First-principles data

optB88-vdW//r2SCAN+rVV10 predicts that HfCl4 adsorbed on a full inhibitor layer of octylphosphonic acid (bound by OctPO3H2 + OH* → PC8H17O3* + H* + H2O; 5.0 per nm²), less one molecule per cell, on amorphous HfO2 with 6.7 OH per nm² (1.19 nm² cell) (remark: not checked against measurements; includes a rearrangement of the surface; one patch of a glass that a learned potential made; the reference layer relaxed to a lower form) has an energy of molecular adsorption, with negative values meaning bound of -1.49 eV.

optB88-vdW//r2SCAN+rVV10 gives Co(CO)3(NO) adsorbed on amorphous SiO2 with 4.1 OH/nm² (surface cell area 1.45 nm²) (remark: not checked against measurements; one patch of a glass that a learned potential made; the slab has a lower form) an energy of molecular adsorption, with negative values meaning bound of -0.87 eV.

optB88-vdW//r2SCAN+rVV10 gives bis(cyclopentadienyl)cobalt adsorbed on a full inhibitor layer of aniline (bound by aniline → C6H6N* + ½ H2; 1.9 per nm²) on clean (0001) facet of Ru (surface cell area 1.57 nm²) (remark: not checked against measurements) an energy of molecular adsorption, with negative values meaning bound of -1.13 eV.

rev-vdW-DF2//r2SCAN+rVV10 predicts that (cyclopentadienyl)tris(dimethylamido)zirconium adsorbed on a full inhibitor layer of (dimethylamino)trimethylsilane (bound by SiMe3(NMe2) → SiC5H14N* + ½ H2; 2.0 per nm²) on bare W(110) (1.48 nm² cell) (remark: not checked against measurements) has an energy of molecular adsorption, with negative values meaning bound of -0.67 eV.

rev-vdW-DF2//r2SCAN+rVV10 predicts that trimethylindium adsorbed on a full inhibitor layer of aniline (bound by aniline → C6H6N* + ½ H2; 4.5 per nm²) on TiN(100) (clean surface) (surface cell area 1.78 nm²) (remark: not checked against measurements) has an energy of molecular adsorption, with negative values meaning bound of -0.44 eV.

r2SCAN+rVV10 predicts that HfCl4 adsorbed on a full inhibitor layer of imidazole (bound by imidazole → C3H3N2* + ½ H2; 6.1 per nm²), less one molecule per cell, on clean (111) facet of Cu (surface cell area 1.48 nm²) (remark: not checked against measurements) has an energy of molecular adsorption, with negative values meaning bound of -0.87 eV.

rev-vdW-DF2//r2SCAN+rVV10 gives bis(ethylcyclopentadienyl)ruthenium adsorbed on a full inhibitor layer of octylphosphonic acid (bound by OctPO3H2 + NH2* → PC8H18O3* + NH3; 4.3 per nm²), less one molecule per cell, on a-Si3N4 with 4.3 NH2/nm² and 4.3 NH/nm² (surface cell area 1.16 nm²) (remark: not checked against measurements; one patch of a glass that a learned potential made; the reference layer relaxed to a lower form; the slab has a lower form) an energy of molecular adsorption, with negative values meaning bound of -0.55 eV.

rev-vdW-DF2//r2SCAN+rVV10 predicts that MoCl5 adsorbed on a full inhibitor layer of (dimethylamino)trimethylsilane (bound by SiMe3(NMe2) → SiC4H12N* + CH3*; 1.1 per nm²) on bare W-terminated (0001) surface of WC (surface cell area 0.88 nm²) (remark: not checked against measurements) has an energy of molecular adsorption, with negative values meaning bound of -3.60 eV.